Calculated properties

formula & system & theory & remark & result \\
\hline
tetragonal (P42/nmc) HfO2 with La on 3.12% of the cation sites and F on 1.56% of the anion sites & stress-free, one quasi-random Hf31LaO63F cell & r2SCAN+rVV10 & not checked against measurements; the tetragonal cell is distorted, and is tetragonal only on average & average high-frequency dielectric constant ε$_∞$ 4.71 \\
Cr on S's site in free-standing monolayer 2H-WS2 & - & HSE06 & such values missed their lab check & charge-state transition level (+1/0) referenced to the VBM 0.62 eV; charge-state transition level (+1/0) under the CBM 1.74 eV; vacuum-aligned ε(+1/0) -5.49 eV; charge-state transition level (0/-1) referenced to the VBM 1.71 eV; charge-state transition level (0/-1) under the CBM 0.66 eV; vacuum-aligned ε(0/-1) -4.41 eV \\
layered hexagonal phase of ZnO with a magnesium cation fraction of 8.33%, constrained to stay flat & unstressed, disorder represented by a single Zn$_{44}$Mg$_4$O$_{48}$ quasirandom cell & r2SCAN+rVV10 & - & mean net Bader charge of Zn 1.31 e; mean net Bader charge of Mg 1.74 e; mean net Bader charge of O -1.34 e \\
amorphous In-Ga-Zn-O (In:Ga:Zn = 1:1:2) & O atom (bonded to 1 In, 1 Ga and 1 Zn at 1.81 to 2.10 Å), defect-free, melt-quenched sample 1 & HSE06 on r2SCAN geometries & such values missed their lab check; a learned potential made the glass & NQCC C_Q for ¹⁷O 5.65 MHz \\